DFT results

- ordered CdS0.4Te0.6 [Imm2]: Stillinger-Weber (force field) shear modulus (VRH average) 25.63 GPa, E_VRH 65.40 GPa, polycrystalline Poisson's ratio ν (Hill average) 0.276, v_L (polycrystal) 3.853 km s⁻¹, aggregate shear-wave velocity V_S 2.144 km s⁻¹, θ_D^el 228.6 K
- CdHg3Se2Te2 [Cmm2]: PET-OMat-S (machine-learned potential) shear modulus (VRH average) 13.58 GPa, E_VRH 36.23 GPa, polycrystalline Poisson's ratio ν (Hill average) 0.334, v_L (polycrystal) 2.799 km s⁻¹, aggregate shear-wave velocity V_S 1.397 km s⁻¹, θ_D^el 144.6 K
- InGa2B2Sb5 [R3m]: PET-MAD-S 1.6 (machine-learned potential) shear modulus (VRH average) 34.53 GPa, E_VRH 86.33 GPa, elastic stiffness coefficient c11 96.98 GPa, elastic stiffness coefficient c12 29.24 GPa, elastic stiffness coefficient c13 33.80 GPa, elastic stiffness coefficient c33 138.6 GPa
- ZnScGaSeS2Te [P1]: MACE-MPA-0+D3(BJ) (machine-learned potential) shear modulus (VRH average) 13.08 GPa, E_VRH 35.03 GPa, Γ-point frequency of the computational cell's topmost phonon branch 331.2 cm⁻¹, ΔE_mix vs. P1 ZnScGaSe3Te and P1 ZnScGaS3Te -0.091 meV atom⁻¹, polycrystalline Poisson's ratio ν (Hill average) 0.339, v_L (polycrystal) 3.561 km s⁻¹
- gold tin bismuth antimonide (Au3Sn6BiSb2) [C2/m]: PET-OMat-S (machine-learned potential) shear modulus (VRH average) 23.58 GPa, E_VRH 62.23 GPa, Γ-point frequency of the computational cell's topmost phonon branch 118.6 cm⁻¹, ΔE_mix vs. R-3m AuSn2Sb and R-3m AuSn2Bi -0.678 meV atom⁻¹, polycrystalline Poisson's ratio ν (Hill average) 0.320, v_L (polycrystal) 3.135 km s⁻¹
- Ruddlesden-Popper Rb3Cd2Cl7: SevenNet-0 (machine-learned potential) shear modulus (VRH average) 7.21 GPa, E_VRH 19.49 GPa, elastic stiffness coefficient c11 38.45 GPa, elastic stiffness coefficient c12 12.97 GPa, elastic stiffness coefficient c13 14.84 GPa, elastic stiffness coefficient c33 35.25 GPa
- RbSrBiBr6 [P312]: PBEsol shear modulus (VRH average) 3.49 GPa, E_VRH 9.33 GPa, elastic stiffness coefficient c11 20.49 GPa, elastic stiffness coefficient c12 13.08 GPa, elastic stiffness coefficient c13 7.11 GPa
- W-Nb-Fe compound WNbFe [Imma]: HSE06 (remark: doubtful) shear modulus (VRH average) 78.51 GPa, E_VRH 207.7 GPa, polycrystalline Poisson's ratio ν (Hill average) 0.323, v_L (polycrystal) 5.027 km s⁻¹, aggregate shear-wave velocity V_S 2.571 km s⁻¹, θ_D^el 343.9 K
- In3Ga3Sb4As2 [P3m1]: PET-MAD-S 1.6+D3(BJ) (machine-learned potential) shear modulus (VRH average) 25.46 GPa, E_VRH 65.43 GPa, elastic stiffness coefficient c11 84.95 GPa, elastic stiffness coefficient c12 35.12 GPa, elastic stiffness coefficient c13 27.28 GPa, elastic stiffness coefficient c33 108.0 GPa
- Ga3Al2N2P3 [I-4m2]: PET-MAD-S 1.6 (machine-learned potential) shear modulus (VRH average) 68.67 GPa, E_VRH 170.8 GPa, elastic stiffness coefficient c11 214.5 GPa, elastic stiffness coefficient c12 37.92 GPa, elastic stiffness coefficient c13 81.56 GPa, elastic stiffness coefficient c33 169.3 GPa
- BaPtF6 [R-3m]: LDA shear modulus (VRH average) 30.71 GPa, E_VRH 82.76 GPa, elastic stiffness coefficient c11 141.9 GPa, elastic stiffness coefficient c12 64.43 GPa, elastic stiffness coefficient c13 57.87 GPa
- pseudocubic Si3P4 [P-43m]: PBEsol shear modulus (VRH average) 56.05 GPa, E_VRH 134.3 GPa, elastic stiffness coefficient c11 127.9 GPa, elastic stiffness coefficient c12 47.42 GPa, elastic stiffness coefficient c44 70.00 GPa
- SnSi13 [R3m]: PET-OMat-S (machine-learned potential) shear modulus (VRH average) 54.43 GPa, E_VRH 133.3 GPa, elastic stiffness coefficient c11 160.3 GPa, elastic stiffness coefficient c12 43.20 GPa, elastic stiffness coefficient c13 35.88 GPa, elastic stiffness coefficient c33 174.6 GPa
- Ti-Cu-Al compound TiCuAl6 [Fm-3m]: PET-OMAD-S (machine-learned potential) shear modulus (VRH average) 44.70 GPa, E_VRH 112.2 GPa, elastic stiffness coefficient c11 125.6 GPa, elastic stiffness coefficient c12 51.58 GPa, elastic stiffness coefficient c44 50.68 GPa, polycrystalline Poisson's ratio ν (Hill average) 0.255
- HfZr2TaN4 [P3m1]: PET-OMat-S (machine-learned potential) shear modulus (VRH average) 146.0 GPa, E_VRH 369.5 GPa, elastic stiffness coefficient c11 484.2 GPa, elastic stiffness coefficient c12 150.3 GPa, elastic stiffness coefficient c13 148.5 GPa, elastic stiffness coefficient c33 497.7 GPa
- Cd2Hg2Se3Te [R3m]: PBEsol shear modulus (VRH average) 14.22 GPa, E_VRH 38.84 GPa, elastic stiffness coefficient c11 71.95 GPa, elastic stiffness coefficient c12 38.83 GPa, elastic stiffness coefficient c13 34.13 GPa, elastic stiffness coefficient c33 76.99 GPa
- TaNb2Au3 [P4/mmm]: MACE-MPA-0 (machine-learned potential) shear modulus (VRH average) 69.82 GPa, E_VRH 188.2 GPa, elastic stiffness coefficient c11 295.1 GPa, elastic stiffness coefficient c12 147.7 GPa, elastic stiffness coefficient c13 172.3 GPa, elastic stiffness coefficient c33 283.8 GPa
- Nb6C2N [P312]: MACE-MPA-0 (machine-learned potential) shear modulus (VRH average) 77.64 GPa, E_VRH 211.0 GPa, Γ-point frequency of the computational cell's topmost phonon branch 558.1 cm⁻¹, ΔE_mix vs. P-31m Nb2N and P-31m Nb2C 22.18 meV atom⁻¹, polycrystalline Poisson's ratio ν (Hill average) 0.359, v_L (polycrystal) 6.715 km s⁻¹
- In4PAsSb2 [Pmm2]: PBEsol shear modulus (VRH average) 23.20 GPa, E_VRH 60.38 GPa, polycrystalline Poisson's ratio ν (Hill average) 0.301, estimated Vickers hardness (empirical correlation) 3.504 GPa, v_L (polycrystal) 3.851 km s⁻¹, aggregate shear-wave velocity V_S 2.054 km s⁻¹
- scandium indium aluminum nitride (Sc3In3AlN7) [R3m]: PET-OMAD-S (machine-learned potential) shear modulus (VRH average) 110.8 GPa, E_VRH 279.8 GPa, elastic stiffness coefficient c11 366.1 GPa, elastic stiffness coefficient c12 128.6 GPa, elastic stiffness coefficient c13 100.3 GPa, elastic stiffness coefficient c33 377.2 GPa
- lanthanum zirconium tantalum oxide (LaZrTaO6) [P42nm]: SevenNet-l3i5 (machine-learned potential) shear modulus (VRH average) 63.35 GPa, E_VRH 169.5 GPa, elastic stiffness coefficient c11 213.5 GPa, elastic stiffness coefficient c12 152.4 GPa, elastic stiffness coefficient c13 126.1 GPa, elastic stiffness coefficient c33 358.8 GPa
- Pd3Ni3GeSi2 [P-6]: SevenNet-0 (machine-learned potential) shear modulus (VRH average) 41.75 GPa, E_VRH 116.1 GPa, elastic stiffness coefficient c11 230.4 GPa, elastic stiffness coefficient c12 143.8 GPa, elastic stiffness coefficient c13 157.4 GPa, elastic stiffness coefficient c33 215.4 GPa
- LiAgSO4 [I-4]: PBEsol shear modulus (VRH average) 11.60 GPa, E_VRH 32.27 GPa, elastic stiffness coefficient c11 65.15 GPa, elastic stiffness coefficient c12 37.10 GPa, elastic stiffness coefficient c13 44.93 GPa
- Al3InP2Sb2 [Cm]: PBEsol shear modulus (VRH average) 32.68 GPa, E_VRH 83.70 GPa, Γ-point frequency of the computational cell's topmost phonon branch 405.5 cm⁻¹, ΔE_mix vs. Cm Al2PSb and Cm In2PSb 14.31 meV atom⁻¹, polycrystalline Poisson's ratio ν (Hill average) 0.281, estimated Vickers hardness (empirical correlation) 4.935 GPa